Q: What does LDA give for a (110)-oriented orthorhombic CrV surface (Imma) (4.7 Å thick layer)?
A: The work function is 3.86 eV.